{"formula": "ScPt6Cd", "sg": "P4/mmm", "xc": "HSE", "DOS within ~0.2 eV of EF [states/eV per atom]": 0.655, "VRH shear modulus G [GPa]": 74.45, "Young's modulus E in the Hill approximation [GPa]": 200.0, "elastic constant C11 [GPa]": 287.8, "elastic constant C12 [GPa]": 174.8, "elastic constant C13 [GPa]": 177.1}